Calculated properties

Compound; Space group; Case; Method; Remark; Result
tetragonal SrTiO3; No. 140; osmium substitutional on titanium (OsTi), charge -1, spin 1/2, about C4h symmetry, nucleus: Os with 6 O at 1.99 to 2.02 Å, part of the defect and with the most spin; DD-PBE0 on HSE06 geometries; some of the distortion may be the host's own; N↑ − N↓ in the atom's Voronoi cell 0.750 electrons
gas-phase ligand exchange Cp2MoH2 + TiCl4 → Cp2Mo(H)Cl + TiHCl3; -; -; r2SCAN-D4//ωB97X-D3(BJ); not checked against measurements; 298 K reaction enthalpy 123.5 kJ/mol
Ti-for-Mo substitution at the (114)[1-10] symmetric tilt grain boundary in MoSi2 with the C11b structure; -; solute on the Mo site 2.6 Å away from the interface plane, boundary area of 0.81 nm² per solute atom; DFT (r2SCAN); not checked against measurements; bulk-to-segregation-site energy difference for the solute, substitutional in bulk MoSi2 as reference (negative = exothermic segregation) -0.16 eV
β-Ga2O3; -; tungsten substitutional on gallium (WGa), charge 0, spin 3/2, on the Ga site with 6 O at a mean 2.00 Å, about Cs symmetry, nucleus: Ga with 6 O at 1.93 to 2.09 Å, 3.13 Å from the atom with the most spin, mean of 2 alike; PBEsol on HSE06 geometries; the isotropic part lacks core polarization; "⁶⁹Ga isotropic hyperfine coupling 106 MHz; dipolar hyperfine coupling T(⁶⁹Ga) (A∥ = A_iso + 2T) 0.81 MHz"
reaction Ir(C2H4)2(acac)* → Ir(CH3C(O)CC(CH3)O)(C2H4)2* + H* on Ir(211) precovered with 7.7 NH per nm²; -; 1.82 nm² cell, acac: acetylacetonate; r2SCAN+rVV10//rev-vdW-DF2; "the same calculation in rev-vdW-DF2 missed its lab check on clean surfaces' barriers; the barrier may be far too high, as the path may not begin at the reactant's lowest pose"; "energy barrier for the surface reaction from the adsorbed initial state 1.49 eV; transition-state energy relative to the gas-phase reactant -0.28 eV"
Mn monomer at an A step (square microfacet) on Os(0001); -; -; transition-state theory on PBEsol with r2SCAN+rVV10's prefactor; the same calculation in r2SCAN+rVV10 missed its lab check on barriers; "k_edge per path for hopping along the step foot (T = 25 °C) 0.86 s⁻¹; k_edge per path for hopping along the step foot (T = 100 °C) 310 s⁻¹; k_edge per path for hopping along the step foot (T = 250 °C) 260000 s⁻¹; k_edge per path for hopping along the step foot (T = 400 °C) 1.1e+07 s⁻¹"
pristine (-111) facet of m-HfO2; -; "Si atom (bonded to 3 H and N; one of 2 alike) of intact adsorbed trisilylamine, at a coverage of 0.76/nm²"; r2SCAN ΔSCF on r2SCAN+rVV10 geometries; "not checked against measurements; at best metastable, as a reacted form is lower"; "chemical shift of the silicon 2p3/2 binding energy relative to silicon bound to 3 H and N in SiH3(NSi2H6) vapour -0.69 eV; ΔE_i of the Si 2p3/2 level w.r.t. Si bonded to 3 H and N in gaseous SiH3(NSi2H6) 0.69 eV; screening (final-state) component of the Si 2p3/2 XPS shift relative to Si bonded to 3 H and N in free SiH3(NSi2H6) molecules -1.38 eV"
4H-SiC; No. 186; fluorine–sulfur complex (F(i)–S(C)), charge-state-specific ground-state geometry; hybrid DFT (HSE06); not checked against measurements; "donor level (0/1+) above E_v 2.79 eV; pressure coefficient of ε(+1/0) − E_V 2 meV/GPa; pressure coefficient of E_C − ε(+1/0) 0 meV/GPa"
H-transfer step from adsorbed H2O2 to the Ni(111) surface, H2O2* → OOH* + H*; -; -; harmonic transition-state theory on rev-vdW-DF2; "this method missed its lab check on barriers; only an estimate, as no saddle converged; a reactant or product has no intact minimum; further bonds break past the saddle"; "log₁₀ of the forward rate constant k_f (s⁻¹) at 200 °C 8.7; log₁₀ of the forward rate constant k_f (s⁻¹) at 300 °C 9.3; log₁₀ of the forward rate constant k_f (s⁻¹) at 400 °C 9.7; common logarithm of the reaction probability per molecule striking the surface from the gas at 300 °C -1.5"
non-crystalline In–Ga–Zn oxide with [In]:[Ga]:[Zn] = 1:1:4; -; In atom (bonded to 5 O at 2.08 to 2.28 Å), quenched, defect-free, sample ID 6; LAK on r2SCAN geometries; "such values missed their lab check, which had only other elements; a learned potential made the glass"; ¹¹⁵In quadrupolar coupling constant C_Q 177 MHz
single Nb-for-Co substitution 1.9 Å under the mixed Co–Si termination of CoSi2(110); -; relaxed Nb position: off-site; BEEF-vdW on rescaled rev-vdW-DF2 geometries; the same calculation in rev-vdW-DF2 missed its lab check on pure metals; E_f(Nb_Co) vs. solid Nb and FM bulk Co 1.46 eV
Al1 N1; -; ruthenium substitutional on aluminum (RuAl), defect conc. 1E20/cm3, q = -2, 3 unpaired e⁻, directional avg., excl. free-carrier scattering; r2SCAN + T-matrix and Boltzmann transport; "this method missed its lab check on dopants that give free carriers; the defect's scattering is probably a little low; leaves out scattering by the defect's spin or reorientation"; lattice thermal conductivity κ_L at 300 K including only the force-constant perturbation of the defect 147 W/m-K
tetragonal rutile SnO2; -; zinc–tantalum complex (ZnSn–TaSn), charge-state-specific ground-state geometry; hybrid DFT (HSE06); not checked against measurements; "V_rel (q = +1, E_F = VBM) 1.1 Å³; relaxation volume in charge state +1 with the Fermi level at the conduction band minimum 9.9 Å³"
interstitial O near the interface of monoclinic HfO2(001) on amorphous SiO2; -; 5.1 Å into the monoclinic HfO2 from interface 2, bonded to 3 Hf + 1 O at charge +2, bonded to 3 Hf at charge -2; HISS; "one site in one model; the defect moves or rebonds away from this site; not converged with the cell's size; the same calculation in HSE06 missed its lab check"; (+2/0) charge transition level above the VBM of monoclinic HfO2 1.51 eV
CH3CH(CH3)OH* → CH3C(CH3)OH* + H* on Ru(0001) precovered with 11.8 F/nm²; -; cell cross-section 1.02 nm^2; optB88-vdW//rev-vdW-DF2; "the same calculation in rev-vdW-DF2 missed its lab check on clean surfaces' barriers; the barrier may be too high, as the path starts above the reactants' lowest state; the barrier may be too low, as DFT didn't follow the whole path; any barrier to entering the layer is left out"; transition-state energy relative to the gas-phase reactant -0.28 eV
B at an Ru site in a-Ru70Ta30; -; arithmetic mean over sites; RPBE on r2SCAN geometries; "not checked against measurements; a learned potential made the glass; some hops differ from the host atom's; sites were chosen for an easy hop of the host's atom"; energy gained on bringing a Ru vacancy from far away to a neighbouring site 0.52 eV
MFM capacitor at V = 0 (film: Pca21 HfO2 (111), both electrodes: Ru (0001)); -; 6 cation planes thick, hcp Ru strained to fit the film, abrupt single-domain model, polarization counted from cubic fluorite, with 1/2 O added for each outermost cation at its top interface, polarized away from the top interface; PBEsol on r2SCAN+rVV10 geometries; "not checked against measurements; includes any change in the interface's reconstruction"; uncorrected ΔE_ox (stoichiometric → oxidised interface, vs. O2 at 0 K) -2.39 eV per O added
a single Al adatom on bare InAs(110); -; -; transition-state theory on HSE06//r2SCAN+rVV10 with r2SCAN+rVV10's prefactor; "the same calculation in r2SCAN+rVV10 missed its lab check on barriers; the adatom is metastable, as it's lower once it enters or rearranges the surface; the program warned about an electronic state"; "surface-diffusion hop rate per path, lowest-barrier direction, 25 °C 9.2e+06 s⁻¹; surface-diffusion hop rate per path, lowest-barrier direction, 100 °C 1.3e+08 s⁻¹; surface-diffusion hop rate per path, lowest-barrier direction, 250 °C 2.7e+09 s⁻¹; surface-diffusion hop rate per path, lowest-barrier direction, 400 °C 1.5e+10 s⁻¹"
InGaZnO4 (amorphous); -; "O vacancy holding one H (charge 0; as H on metal; the missing O was bonded to 1 Ga and 2 Zn; nearest metals Zn at 1.9 Å, Ga at 1.9 Å, Zn at 2.2 Å, Ga at 2.8 Å and Zn at 2.9 Å)"; hybrid DFT (HSE06); "not checked against measurements; a learned potential made the glass; the structure isn't a minimum in HSE06"; energy relative to the average of the two neighboring charge states (positive if this form is never stable) 1.63 eV
ALD surface step MoF5* + Al* → MoF4* + AlF* on Mo(110) with 14.3 nm⁻² of preadsorbed Al; -; cell cross-section 1.12 nm^2; harmonic transition-state theory on r2SCAN+rVV10//rev-vdW-DF2; "the same calculation in rev-vdW-DF2 missed its lab check on clean surfaces' barriers; an adsorbed state may be short-lived; it may split as it lands; may be too fast, as any rise to the separated fragments isn't counted"; "log10 k_fwd (s⁻¹ per site, unit coverages) at 200 °C 5.4; log10 k_fwd (s⁻¹ per site, unit coverages) at 300 °C 6.8; log10 k_fwd (s⁻¹ per site, unit coverages) at 400 °C 7.7"
diffusion of the pair of substitutional Zn and a vacancy on Al sites along the Σ5 (210)[001] symmetric tilt grain boundary in L12 Al3Sc; -; -; DFT-PBEsol; not checked against measurements; "migration barrier along [001] 0.68 eV; migration barrier along [1-20] 0.68 eV; lowest-direction migration energy relative to bulk -0.35 eV; migration barrier in the easiest direction minus the bulk's, plus the segregation energy -1.56 eV"
P1 Ta1; No. 109; freestanding 1.14 nm (001) film, 8 atomic planes, asymmetric termination (top: Ta), plus 9 ordered F adatoms per nm² on top, 300 K, I ∥ in-plane <100> axis of higher conductance, from atomic-sphere weights; DFT (r2SCAN); -; "ballistic conductance projected onto the F adsorbate, normalized to the total 2.2 %; relative contribution of atomic layer 1 from the top (tantalum) to the ballistic conductance 44.5 %; relative contribution of atomic layer 2 from the top (phosphorus) to the ballistic conductance 1.3 %; relative contribution of atomic layer 3 from the top (tantalum) to the ballistic conductance 15.9 %; relative contribution of atomic layer 4 from the top (phosphorus) to the ballistic conductance 1.8 %; relative contribution of atomic layer 5 from the top (tantalum) to the ballistic conductance 12.4 %"
Rh(C2H4)2(acac) adsorbed on Rh(211) precovered with 7.9 NH per nm²; -; 1.78 nm² cell, acac: acetylacetonate; RPBE//rev-vdW-DF2; the same calculation in rev-vdW-DF2 missed its lab check on clean surfaces; E_ad (negative = bound) 0.49 eV
wurtzite GaN; P63mc; Sc on Ga's site next to a vacancy of Ga, charge -1, spin 1, about Cs symmetry, nucleus: Ga with 4 N at 1.92 to 1.96 Å, 1.92 Å from the atom with the most spin, mean of 2 alike; DD-PBE0 on HSE06 geometries; the isotropic part lacks core polarization; "⁶⁹Ga isotropic hyperfine coupling -48.8 MHz; dipolar hyperfine coupling T(⁶⁹Ga) (A∥ = A_iso + 2T) 0.38 MHz"
one molybdenum atom adsorbed on a 1T-phase ZrS2 monolayer; -; -; transition-state theory on r2SCAN+rVV10; "this method missed its lab check on barriers; assumes that the spin changes freely along the path"; "surface-diffusion hop rate per path, lowest-barrier direction, 25 °C 2.3e-13 s⁻¹; surface-diffusion hop rate per path, lowest-barrier direction, 100 °C 2.9e-08 s⁻¹; surface-diffusion hop rate per path, lowest-barrier direction, 250 °C 0.020 s⁻¹; surface-diffusion hop rate per path, lowest-barrier direction, 400 °C 33 s⁻¹"
Li_Al substitutional defect at the 180° DW on (10-10) in wz-AlN; -; IDB*-type inversion domain wall (zigzag), defect in the -2 charge state, areal defect density 1/185 Å⁻², flat-wall migration; LDA on r2SCAN+rVV10 geometries; not checked against measurements; E_b of the pristine domain wall (same wall area) 5.791 eV
amorphous indium gallium zinc oxide (In:Ga:Zn = 1:4:1 in atomic ratio) with interstitial hydrogen; -; 174-atom model no. 7, E_F = E_CBM, chemical potential from ½H2; DFT (r2SCAN); "a learned potential made the glass; the activation energy is too high, to judge by measurements"; combined formation (lowest) and long-range migration energy, E_f + E_b, in the +1 charge state 0.39 eV
(100)-oriented tetragonal ZrO2 film (P42/nmc) sandwiched between short-circuited nitrogen-terminated TiN(111) electrodes; -; d = 8 cation planes, strain-clamped to the polar phase, pseudocubic (pc) setting, in-plane 4-fold axis along the polar phase's long axis, rock-salt TiN coherently strained to it, sharp single-domain model; LDA on r2SCAN+rVV10 geometries; "not checked against measurements; an electrode reconstructed; an electrode reconstructed in the reference capacitor"; "energy difference ΔE with respect to the equivalent polar-film capacitor 134 meV per formula unit; part of the energy relative to the polar capacitor that comes from the two interfaces and the field 0.97 J/m²"
SiMe3(NMe2) adsorbed on fluorinated rutile GeO2(110), with 5.6 terminal F and 5.6 bridging F per nm²; -; coverage 0.93 per nm², intact; r2SCAN+rVV10; the gap nearly closes, so it's sensitive to the cell and method; "shortest nonbonded H···F distance between adsorbate H and surface F 2.38 Å; largest Si-N bond length change, adsorbed minus free molecule 0.045 Å; largest Si-C bond length change, adsorbed minus free molecule -0.012 Å; largest C-N bond length change, adsorbed minus free molecule -0.010 Å"
ZnO with dual cation substitution by Li (16.7%) and Al (16.7%) in the layered-hexagonal (h-BN-type) phase, layers held planar; -; zero pressure, one Zn32Li8Al8O48 SQS; DFT (r2SCAN); not checked against measurements; ΔE relative to wurtzite 76.7 meV per formula unit
β-Si3N4(0001) with NH2 and NH coverages of 6.0 and 6.0 nm⁻²; -; "etch step (*N)SiF3 + HF(g) + MeOH(g) → *NH + CH3OH(g) + SiF4(g) (HF breaking the last Si-N back bond, with MeOH as the proton's relay; once the site has reacted with 2 HF; the site also has a dative bond), supercell cross-section 1.50 nm²"; r2SCAN+rVV10; the reference surface relaxed to a lower form; length of the new nitrogen–hydrogen bond in the reaction product 1.01 Å
amorphous In-Zn oxide (In:Zn = 5:1); -; "H atom (neighbours Zn at 1.79 Å (which has 4 O), In at 2.03 Å (4 O); nearest O at 2.67 and 2.70 Å) at an O vacancy with one H 2.6 Å away (charge 0; as H on metal; the missing O was bonded to 3 In; the metals nearest to the vacant site are In at 2.0 Å, In at 2.1 Å, In at 2.3 Å, Zn at 3.3 Å and Zn at 3.3 Å)"; LAK on r2SCAN geometries; "not checked against measurements; a learned potential made the glass; it may ionize in a larger cell; this form is never the stable one in HSE06"; "¹H a_iso 33.6 MHz; ¹H A-tensor principal value (smallest by absolute value) 32.3 MHz; ¹H hyperfine coupling tensor principal component (intermediate in magnitude) 32.6 MHz; A_max(¹H) (hyperfine principal value of largest magnitude) 35.9 MHz"